Computed values

When a neutral vacant Y site in Y2PtNi3Si4 in P-4m2, No. 115 (supercell of 30 atoms) is calculated with r²SCAN+SOC, the average DOS within approximately ±0.4 eV of the Fermi level is 0.464 states/eV per atom.
When a neutral vacant La site in SrLaPt2P2 in P-3m1, No. 164 (supercell of 24 atoms) is calculated with r²SCAN, the average DOS within approximately ±0.4 eV of the Fermi level is 0.573 states/eV per atom.
We ran HSE06 on Pt4AuCu(110) in P4/mmm, No. 123 (5.9-Å-thick slab) and found that its average DOS within approximately ±0.2 eV of the Fermi level is 0.565 states/eV per atom.
When a neutral Na-on-Al antisite defect in NaAlSe2 in C2/m, No. 12 (supercell of 48 atoms) is calculated with MS1, the computed largest Eg near the Fermi energy is 2.192 eV and the computed electronic gap between occupied and empty levels is 2.192 eV.
We ran PBEsol on NbRu2Fe in P4/mmm, No. 123 and found that its average volume per atom is 14.2 Å^3/atom.
When neutral interstitial Si in Sc2FeSiSn in C2/m, No. 12 (30-atom supercell, elemental reference states) is calculated with r²SCAN (remark: doubtful: it includes the strain energy of another functional's geometry), the E_f is 1.78 eV.
We ran HISS on Bi substituting for Y (site 1 of 2) in Y6SiS5 in C2/m (1 in 18) and found that its average DOS within approximately ±0.4 eV of the Fermi level is 0.281 states/eV per atom.
We ran SCAN on Mg2SeTe in R-3m and found that its me* is 0.26 mₑ.
We ran PBEsol on ScAsS in P4/nmm, No. 129 and found that its E_form is -1.43 eV atom⁻¹.
We ran EAM (force field) on the (100) surface of TiMo8 in C2/m (6.0 Å film) and found that its surface energy is 2.81 J m-2.
We ran LDA on Zr3In2Al(110) in P4/mmm, No. 123 (6.5-Å-thick slab) and found that its computed E_gap is 0.00 eV.
When Ga4NAsPSb in C2, No. 5 is calculated with PET-MAD-S 1.6 (machine-learned potential), the average volume per atom is 19.8 Å^3/atom.